Computed values

Crystal & Symmetry & Functional & Quasi-static Q$_{LSPR}$ (−ε$_{1}$/ε$_{2}$) at 633 nm & Solar absorptance of an opaque sample [%] & Light transmittance τ$_{v}$ of a 10 nm layer [%] & Width of the energy range where the principal components of Re ε differ in sign [eV] & ⟨ε$_{2}$^inter⟩ (800–2500 nm) \\
\hline
K$_{3}$Ag$_{2}$PdCl$_{9}$ & P$\bar{3}$m1, no. 164 & r²SCAN+rVV10 & 0.54 & 59 & 78 & 0.00 & 16 \\